DFT results

Formula; Symmetry; Method; Density [g/cm³]; Energy above competing phases [meV/atom]; Cohesive energy [eV/atom]
Sn2SeS; R3m; r2SCAN+rVV10; 5.28; 82; 3.60